Computed values

At the r2SCAN level, silver hexafluorotantalate (#132) shows a r2SCAN gap without the coupling of 3.96 eV. At the r2SCAN level, Li11TiP5 (#8) shows a r2SCAN gap without the coupling of 0.79 eV. According to r2SCAN, Li2TlGaO4 (#121) has a r2SCAN gap without the coupling of 1.59 eV. At the r2SCAN level, Ba3P2Se8 (P-3m1) shows a r2SCAN gap without the coupling of 0.98 eV. At the r2SCAN level, Rb2Mg2S3 (#12) shows a r2SCAN gap without the coupling of 2.92 eV. At the r2SCAN level, 2H-MoSe2 (P63/mmc) shows a r2SCAN gap without the coupling of 1.08 eV. Experiment gives it a band gap of 1.1 eV (indirect). According to r2SCAN, C17H18O3 (#2) has a r2SCAN gap without the coupling of 2.56 eV. At the r2SCAN level, C11H16O2S5 (#4) shows a r2SCAN gap without the coupling of 2.50 eV. At the r2SCAN level, BaNb2Xe5F22 (Fmmm) shows a r2SCAN gap without the coupling of 3.42 eV. At the r2SCAN level, C11H8Br3HgN3O (C2/m) shows a r2SCAN gap without the coupling of 2.18 eV. At the r2SCAN level, In2Se5 (#9) shows a r2SCAN gap without the coupling of 1.44 eV. At the r2SCAN level, P2NHF4 (#14) shows a r2SCAN gap without the coupling of 5.07 eV.